Calculated properties

Zr2TiSiO8 [I-4m2]; SevenNet-l3i5 (machine-learned potential); C44 46.80 GPa; Poisson's ratio (Hill) 0.349; longitudinal wave velocity of the polycrystalline aggregate 7.957 km s⁻¹; S-wave velocity of the polycrystalline material 3.830 km s⁻¹; θ_D from the mean sound velocity 559.9 K
AlGaP₂ [P4̄m2, tetragonal], -2.25% uniaxial strain along [110]; GFN1-xTB (tight binding); energy difference ΔE with respect to the unstrained lattice 2.351 meV/atom; uniaxial stress (tension positive) -1.505 GPa
Pb₂HfTiO₆ [I4mm, tetragonal]; DFT-LDA (remark: doubtful: it includes the strain energy of another functional's geometry); ΔE_f -2.71 eV per atom
BaSrTi₂O₆ [P4/mmm, tetragonal], +2.4% biaxial strain in the (110) plane; GGA-PBEsol; V/N 12.6 Å³/atom
BaSrHfTiO₆ [Pmm2, orthorhombic], -4.5% biaxial strain in the (001) plane; DFT-LDA; V/N 12.5 Å³/atom
Cu₂AlGaO₄ [P3̄m1, trigonal]; GGA-PBE; lattice parameter a 2.951 Å; c-axis lattice parameter 11.50 Å; density 5.510 g/cc; average distance from each atom to its closest neighbor 1.902 Å
fluorite-type SnO₂ [Fm3̄m, cubic]; GGA-PBE; theoretical E_g 0.16 eV; vs measured: SnO2 (P42/mnm): band gap 3.7 eV (n-type)
Hf3VC2N2 [P3m1]; r²SCAN; theoretical E_g 0.00 eV
TiVGa5 [Pmc21], +1% biaxial strain in the (010) plane; PW91; theoretical E_g 0.00 eV
Hf₂TiS₆ [C2/m, monoclinic], +1% biaxial strain in the (001) plane; r2SCAN+D3(BJ); lattice parameter a 18.63 Å; lattice parameter b 3.592 Å; c-axis lattice parameter 5.777 Å; density 5.130 g/cc; average distance from each atom to its closest neighbor 2.482 Å; minimum first-shell coordination distance d_min of Hf 2.516 Å
Sc2PbZrO6 [Pmn21], +1.5% uniaxial strain along [100]; GGA-PBE (remark: doubtful); effective mass of electrons 5.49 m0
NiBr₂, two-dimensional structure; GGA-PBEsol; highest spin moment of any atom 1.374 μ_B